Calculated properties

When the gas-phase dissociation AuMe(N2)⁻ → AuMe⁻ + N2 is calculated with ωB97M-V//ωB97X-D3(BJ) (remark: not checked against measurements), the 0 K dissociation energy is 0.06 eV.
When W(F) Σ3 (112)/[1-10] symmetric tilt grain boundary, bcc W host with F at the boundary (W-site substitution, d = 0.7 Å from the GB plane, GB area per solute 0.74 nm²) is calculated with r2SCAN meta-GGA (remark: this method missed its lab check), the impurity segregation energy with respect to the substitutional position in bulk W (negative = attractive) is -1.15 eV.
When HfO2 in the tetragonal P42/nmc structure with Y replacing 6.25% of the cations, charge-balanced by vacancies on 1.56% of the O sites (coherent with the (001) plane of the polar phase at -3% biaxial strain, in its own most stable orientation, one SQS supercell (Hf30Y2O63)) is calculated with DFT-LDA (remark: the same calculation in r2SCAN+rVV10 missed its lab check), the tr(ε^S)/3 (static, relative) is 33.7, the out-of-plane static permittivity at constant strain, with the four-fold axis perpendicular to the film is 20.6, the lowest principal static dielectric constant at constant strain is 20.5, the intermediate principal static dielectric constant at constant strain is 40.1 and the largest principal static ε_r at constant strain is 40.4.
We ran r2SCAN+SOC + Boltzmann transport with a constant mean free path on CoTa2 (No. 140) (DFT-r2SCAN optimised crystal structure) (remark: not checked against measurements) and found that its three-axis-averaged transverse orbital Δρ/ρ(0) at Bℓ = 100 T nm (ℓ the mean free path) is 1.6 %, its three-axis-averaged transverse orbital Δρ/ρ(0) at Bℓ = 1000 T nm (ℓ the mean free path) is 47 %, its three-axis-averaged longitudinal orbital magnetoresistance at Bλ = 100 T·nm is 0.82 % and its three-axis-averaged longitudinal orbital magnetoresistance at Bλ = 1000 T·nm is 21 %.
We ran r2SCAN-D4//ωB97X-D3(BJ) on the gas-phase dissociative electron attachment e⁻ + Nb(O)Me2 → NbMe2 + O⁻ (remark: not checked against measurements) and found that its thermodynamic threshold (T = 0 K) is 6.35 eV.
When a Mo atom (bonded to 2 O and 2 Cl, and to 2 O of the surface) of intact adsorbed MoO2Cl2 on hydroxylated monoclinic HfO2(-111), with 2.3 terminal OH and 2.3 bridging OH per nm² (coverage 0.76 per nm²) is calculated with r2SCAN+rVV10, the height h above the top non-H atom of the adsorbate-free slab is 0.9 Å.
We ran r2SCAN meta-GGA on a Ga vacancy near the interface of Al2O3 on GaN(0001) (0.8 Å into the GaN from interface 1, the Ga face, (0001), of GaN against Al2O3, at a site bonded to 3 N + 1 O) (remark: one site in one model; includes a wider rearrangement of the stack; not converged with the cell's size; a broken-symmetry spin state; the same calculation in HSE06 missed its lab check) and found that its effective U for charge state -1 is 0.64 eV.
We ran r2SCAN+rVV10//rev-vdW-DF2 on the cyclo[CH2CH2CH2CHCH2CH2CHCH] surface species on iridium (211) (remark: the same calculation in rev-vdW-DF2 missed its lab check) and found that its formation energy ΔE_f with respect to gaseous CH4 and H2 is 5.34 eV.
When the gas-phase diatomic CrBr dissociating to Cr + Br is calculated with PBE0-D3(BJ)//ωB97X-D3(BJ) (remark: not checked against measurements; includes a large, rough spin-orbit shift), the ΔE_diss(0 K) is 3.21 eV.
When the gas-phase reaction BCl2(NEtMe) → BHCl2 + MeN=CHMe is calculated with CCSD(T)//PBE0-D3(BJ) (remark: not checked against measurements), the enthalpy of activation at 298 K (one step) is 249.8 kJ mol⁻¹.
We ran G₀W₀@r2SCAN + r2SCAN relaxation energies on Ga-site C (C_Ga) in CuAu-ordered Ga0.5Al0.5As (atomically ordered alloy) (remark: not converged with the cell's size; not checked against measurements) and found that its donor level (0/1+) above E_v is 1.30 eV and its acceptor level (1−/0) above E_v is 1.61 eV.
We ran PBEsol on HSE06 geometries on the vacancy–F complex (v_N–F_O) in sinoite (Si2N2O) (charge -1, spin 1/2, about C1 symmetry, nucleus: O with 2 Si at 1.63 to 1.64 Å, 4.39 Å from the atom with the most spin) and found that its isotropic hyperfine parameter a for ¹⁷O is -22.2 MHz, its axial component of the ¹⁷O hyperfine tensor, (A∥ − A_iso)/2 is -1.15 MHz, its eQV_zz/h at the ¹⁷O nucleus is -5.34 MHz and its ∫(ρ↑ − ρ↓) dV over the atom's Voronoi cell is 0.010 electrons.
We ran r2SCAN meta-GGA on an O atom (bonded to 4 In; 3.71 Å from the defect) at interstitial H (charge +1; as a hydroxyl; nearest metals In at 2.7 Å, In at 2.8 Å, In at 3.1 Å, In at 3.2 Å and In at 3.2 Å) in amorphous In2O3 (remark: such values missed their lab check; a learned potential made the glass; includes a lasting rearrangement of the glass) and found that its oxygen-17 quadrupolar coupling C_Q is -2.27 MHz and its quadrupolar asymmetry parameter η_Q is 0.32.
When the Si-terminated fluorite NiSi2(111)/Cl/Si-terminated fluorite NiSi2(111) junction with 8 Cl atoms/nm² (sequence from the lowest layer up, close-packed rows parallel, top and bottom leads aligned) is calculated with RPBE (remark: the same calculation in r2SCAN missed its lab check; an idealized interface; a small or negative work is unsure), the work of separation W_sep at the weakest plane is -0.06 J/m^2.
When MeOH adsorbed on bare NiSi(010), in the setting Pnma, whose b is the shortest axis (0.89 intact molecules per nm²) is calculated with r2SCAN+rVV10 (remark: not checked against measurements; the thin slab distorts; the surface is metastable, as it has a lower form), the ΔE_ads (negative means binding) is -1.11 eV.
We ran transition-state theory on HSE06-D3(BJ)//r2SCAN+rVV10 on the reaction [C11H19O2]* + HfCl4 → Cl* + [C11H19O2]HfCl3 at a full inhibitor layer of 2,2,6,6-tetramethyl-3,5-heptanedione (enol) (bound by Hthd + OH* → C11H19O2* + H2O; 1.4 per nm²) on amorphous SiO2 with 4.1 OH per nm² (1.45 nm² cell, gas at 10 Pa) (remark: not checked against measurements; an unconfirmed saddle; one patch of a glass that a learned potential made; the reference layer relaxed to a lower form; the slab has a lower form; with estimated vibrations) and found that its decadic logarithm of the rate coefficient in s⁻¹ for reaction out of the adsorbed state at 250 °C is -9.8.
When gaseous PbI3⁻ (singlet, anion of: lead triiodide) is calculated with ωB97X-D3(BJ), the zero-point energy is 0.037 eV.
When the gas-phase reaction WOBr4 + SiH4 → W(O)HBr3 + SiH3Br is calculated with transition-state theory on r2SCAN-D4//PBE0-D3(BJ) (remark: not checked against measurements), the log10 k_eff (s⁻¹) per molecule at 100 Pa co-reactant pressure and 200 °C is -6.0, the log10 k_eff (s⁻¹) per molecule at 100 Pa co-reactant pressure and 300 °C is -4.5 and the log10 k_eff (s⁻¹) per molecule at 100 Pa co-reactant pressure and 400 °C is -3.4.
We ran r2SCAN meta-GGA on a Ga atom (neighbours O at 1.77, 1.89 and 1.90 Å; nearest metal Ga at 2.51 Å; 2.41 Å from the defect) at an O vacancy holding one H (charge 0; as H on metal; the missing O was bonded to 3 Ga; nearest metals Ga at 1.7 Å, Ga at 1.8 Å, Ga at 2.4 Å, Ga at 3.4 Å and Ga at 3.7 Å) in a-GaZnO (Ga:Zn = 5:1) (remark: a learned potential made the glass; this form is never the stable one in HSE06) and found that its s-channel spin population in the atom's projector augmented-wave sphere is 0.031 electrons, its p-orbital spin population in the atom's PAW sphere is 0.076 electrons and its on-site d spin population (PAW sphere) is 0.027 electrons.
We ran RPBE ΔSCF on r2SCAN+rVV10 geometries on a surface Cu atom (bonded to H and 9 Cu; level with the adsorbate-free surface's top heavy atom; one of 3 alike) beside reacted HI (split into I (on Cu) and H (on Cu)) on uncovered (111) face of copper (coverage = 1.14/nm2) (remark: its lab check passed, but had no case like this; other products may be lower) and found that its Cu 2p3/2 BE (vs. E_F, one-point calibration to experiment) is 932.71 eV and its Cu 2p3/2 core-level shift with respect to the substrate line is -0.10 eV.
When brittle cleavage parallel to the (211) crystallographic plane of Al (No. 225) (cleaved between atomic layers spaced 0.81 Å apart) is calculated with r2SCAN meta-GGA, the number of broken bonds per unit area is 51.3 per nm² and the longitudinal stiffness coefficient C_nnnn along the plane normal n is 154 GPa.
We ran transition-state theory on optB88-vdW//r2SCAN+rVV10 on MoCl5 adsorbed on a full inhibitor layer of HCOOH (bound by HCOOH → CHO2* + ½ H2; 5.6 per nm²), less one molecule per cell, on bare TiN(100) surface (at a gas pressure of 10 Pa, in a 1.78 nm² simulation cell) (remark: not checked against measurements; with estimated vibrations) and found that its log10 of the fractional coverage of physisorbed or chemisorbed intact molecules in equilibrium with the gas at 400 °C, not counting reactions is 0.0.
We ran r2SCAN+rVV10 on Ca adatom on free-standing graphene with a hexavacancy (one six-membered ring missing) whose 6 rim atoms are replaced by O (adsorption geometry, 66-atom sheet under periodic boundary conditions) and found that its φ on the metal-atom side is 3.23 eV.
When gaseous NiBr(NH2) (name: amidobromonickel) is calculated with PBE0-D3(BJ)//ωB97X-D3(BJ) (remark: the singlet is spin-contaminated, so the true gap is probably about twice this), the E(singlet) − E(triplet) is 0.49 eV.